Computed values

compound	system	theory	remark	result
F-43m SiGe containing 3.7×10²⁰ cm⁻³ of P_Si defects (1.56% of Si sites)	periodically doped ordered alloy, neutral impurities, r2SCAN cell parameters from before doping, excluding SOC	LAK on r2SCAN geometries	not checked against measurements	Fermi level position above the CBM 0.130 eV
Al(CH3)F2* → Al(CH3)F* + F* on the Al-terminated Al3Ti(110) surface	-	RPBE//rev-vdW-DF2	this method puts whole depositions too far uphill	reaction energy relative to isolated adsorbed species, without coadsorbate interactions 0.43 eV
gas-phase reaction V(NtBu)(OiPr)3 → V(NtBu)(OiPr)2 + OiPr	-	r2SCAN-D4//PBE0-D3(BJ)	not checked against measurements	DH_298 (bond dissociation enthalpy) 370.5 kJ mol⁻¹
reaction 8/7 MoSi2(s) + MoI4(g) → 3/7 Mo5Si3(s) + SiI4(g)	-	r2SCAN+rVV10//rev-vdW-DF2	this method missed its lab check, putting depositions too far uphill	electronic contribution to the reaction energy -0.94 eV; Gibbs free energy of reaction at 200 °C and 1 bar partial pressure of each gas -0.85 eV; Gibbs free energy of reaction at 300 °C and 1 bar partial pressure of each gas -0.83 eV; Gibbs free energy of reaction at 400 °C and 1 bar partial pressure of each gas -0.81 eV